Computed values

[DFT-PBEsol] V4MoAl (P4/mmm), neutral V-on-Al antisite, 24-atom cell: electronic DOS in a window of about ±0.4 eV centered on the Fermi energy = 1.058 states/eV per atom
[MACE-MPA-0 (machine-learned potential)] YMo₂W₂Cu₃O₁₂ (C2/m): bulk modulus B = 198 GPa